{"formula": "amorphous InGaZnO₄ cooled from the melt at 270 K/ps", "case": "Ga atom (neighbours O at 1.86, 1.91, 1.96 and 2.01 Å; H at 1.71 Å; nearest metal Ga at 3.01 Å; 1.71 Å from the defect) at an O vacancy holding one H (charge +1; as H on metal; the missing O was bonded to 2 In and 2 Ga; nearest metals Ga at 1.8 Å, In at 2.1 Å, Ga at 2.3 Å, In at 2.5 Å and In at 3.6 Å)", "xc": "LAK ΔSCF on r2SCAN geometries", "remark": "not checked against measurements; a learned potential made the glass; without the cell's charged background, about 0.2 eV higher per unit of positive charge", "core-level Ga 2p binding-energy shift (relative to its element's mean in the defect-free film) [eV]": 0.37}